Simulation summary

formula	space group	case	theory	remark	quadrupole coupling constant e²qQ/h of ⁷⁵As [MHz]	∫(ρ↑ − ρ↓) dV over the atom's Voronoi cell [electrons]
zinc-blende GaAs	F-43m	N on As's site next to a vacancy of Ga, charge -2, spin 1/2, about C1 symmetry, nucleus: As with 3 Ga at 2.44 to 2.47 Å, with the most spin	PBEsol on HSE06 geometries	-	34.0	0.217
alpha-quartz SiO2	P3221	As on Si's site next to interstitial H, charge -1, spin 1/2, about C1 symmetry, nucleus: As with 3 O at 1.87 to 1.98 Å, part of the defect and with the most spin	DD-PBE0 on HSE06 geometries	this charge is never the stable one	-283	0.690